compound  symmetry  system  theory  remark  result
chalcopyrite zinc silicon diarsenide  -  V(Si) center  HSE06  further charges may be stable  transition level above valence band (-3/-4) 1.63 eV; transition level below conduction band (-3/-4) 0.14 eV
Ba5Se4S  Immm  interstitial H  r2SCAN+rVV10 with HSE06 band edges  -  transition level above valence band (+1/-1) 1.79 eV; transition level below conduction band (+1/-1) 1.05 eV
beta-trisilicon tetranitride  -  V(Si)-O(i) complex  PBE0  v_Si–O_i(-2) can rearrange into a lower defect; v_Si–O_i can rearrange into a lower defect  transition level above valence band (-2/-3) 3.45 eV
orthorhombic gallium orthovanadate  Cmcm, No. 63  Vac(V) center  HSE06  further charges may be stable  transition level above valence band (-1/-2) 2.90 eV; transition level below conduction band (-1/-2) 1.86 eV; transition level above valence band (-2/-3) 4.54 eV; transition level below conduction band (-2/-3) 0.23 eV
B3 zinc monoxide  -  Tm(Zn) center  r2SCAN with HSE06 band edges  further charges may be stable; 4f levels left out  transition level above valence band (+1/0) 2.37 eV; transition level below conduction band (+1/0) 0.03 eV
tetragonal Ti2Pd2AlSb  I-42d, No. 122  Te(Sb) center  HSE06  further charges may be stable  transition level above valence band (+1/0) 0.85 eV; transition level below conduction band (+1/0) 0.02 eV
C40 tungsten silicide  -  B(Si) center  HSE06  -  transition level above valence band (0/-1) 0.00 eV; transition level below conduction band (0/-1) 0.44 eV
alpha-quartz silicon(IV) oxide  -  Al(Si)-B(Si) complex  HSE06  the host may rearrange around Al_Si–B_Si(+1); the host may rearrange around Al_Si–B_Si(0)  transition level above valence band (+1/0) 0.18 eV; transition level below conduction band (+1/0) 7.60 eV
sapphire (aluminum(III) oxide)  -  F(O)-V(O) complex  HSE06  -  transition level above valence band (+3/+2) 3.23 eV; transition level below conduction band (+3/+2) 4.87 eV; transition level above valence band (+2/+1) 3.61 eV; transition level below conduction band (+2/+1) 4.50 eV; transition level above valence band (+1/0) 6.70 eV; transition level below conduction band (+1/0) 1.41 eV
titanite-type CaGe2O5  C2/c, No. 15  V(Ge) center, site 4e at 0 0.69 0.25  r2SCAN with HSE06 band edges  further charges may be stable  transition level above valence band (0/-2) 2.38 eV; transition level below conduction band (0/-2) 2.25 eV; transition level above valence band (-2/-3) 2.83 eV; transition level below conduction band (-2/-3) 1.80 eV; transition level above valence band (-3/-4) 3.27 eV; transition level below conduction band (-3/-4) 1.35 eV
cubic Sc4C3  I-43d, No. 220  V(Sc) center  r2SCAN with HSE06 band edges  -  transition level above valence band (+3/-3) 0.19 eV; transition level below conduction band (+3/-3) 0.82 eV
Sr6CaZr(BO3)6  R-3  Li on Ca's site  r2SCAN with HSE06 band edges  further charges may be stable  transition level above valence band (+1/-1) 0.90 eV; transition level below conduction band (+1/-1) 5.18 eV
A-lanthanum sesquioxide  -  N(O)-Si(La) complex  PBE0  N_O–Si_La(+6) may not be converged; N_O–Si_La(+5) may not be converged  transition level above valence band (+6/+5) 1.64 eV
monoclinic Cu2CdGeTeSe3  Cm, No. 8  H(i) center  r2SCAN+rVV10 with HSE06 band edges  -  transition level above valence band (+1/-1) 0.58 eV; transition level below conduction band (+1/-1) 0.21 eV
orthorhombic zirconium(IV) pyrophosphate  Pnnm, No. 58  S(O) center, site 8h at 0.2 0.93 0.27  r2SCAN with HSE06 band edges  further charges may be stable; The perfect crystal gains by a distortion that a defect or a carrier set off in another calculation, so it is probably unstable at 0 K, and these numbers are for the undistorted form  transition level above valence band (+2/+1) 0.54 eV; transition level below conduction band (+2/+1) 5.53 eV; transition level above valence band (+1/0) 1.48 eV; transition level below conduction band (+1/0) 4.59 eV
orthorhombic Cd2ZnSe2S  Cmc2_1, No. 36  Li(Zn) center  r2SCAN+rVV10 with HSE06 band edges  -  transition level above valence band (0/-1) 0.09 eV; transition level below conduction band (0/-1) 1.93 eV
orthorhombic AgBi2InS5  Cmc2_1, No. 36  Sn(Bi) center, site 4a at 0 0.35 0.28  r2SCAN with HSE06 band edges  further charges may be stable  transition level above valence band (+1/-1) 0.07 eV; transition level below conduction band (+1/-1) 1.80 eV
wurtzite GaN  P63mc  C on Ga's site next to Mn on Ga's site  r²SCAN  -  transition level above valence band (+3/+2) 0.43 eV; transition level above valence band (+2/+1) 0.62 eV; transition level above valence band (+1/0) 0.94 eV
AgMgGaF6  P-31c  Sr on Ag's site  r2SCAN with HSE06 band edges  further charges may be stable  transition level above valence band (+1/-1) 4.04 eV; transition level below conduction band (+1/-1) 0.52 eV
trigonal DyAl3Cl12  P3_112, No. 151  Cl(i) center  r2SCAN+rVV10 with HSE06 band edges  4f levels left out  transition level above valence band (+1/0) 1.37 eV; transition level below conduction band (+1/0) 4.33 eV; transition level above valence band (0/-1) 1.41 eV; transition level below conduction band (0/-1) 4.29 eV
PoO2  Fm-3m  interstitial H  HSE06  -  transition level above valence band (+1/-1) 2.32 eV; transition level below conduction band (+1/-1) 0.26 eV
orthorhombic Sr5Al2Sb6  Pnma, No. 62  V(Sb) center, site 4c at 0.5 0.25 0.91  HSE06  further charges may be stable  transition level above valence band (+1/-1) 1.23 eV; transition level below conduction band (+1/-1) 0.06 eV
trigonal KInBr3  P-3, No. 147  Te(Br) center, site 6g at 0.09 0.39 0.12  HSE06  -  transition level above valence band (+1/-1) 1.73 eV; transition level below conduction band (+1/-1) 1.59 eV
Rb2CuTaSe4  Fddd  Cu on Ta's site  DD-RSH-CAM  -  transition level above valence band (+1/0) 1.13 eV; transition level below conduction band (+1/0) 2.70 eV; transition level above valence band (0/-2) 2.15 eV; transition level below conduction band (0/-2) 1.69 eV; transition level above valence band (-2/-3) 3.05 eV; transition level below conduction band (-2/-3) 0.78 eV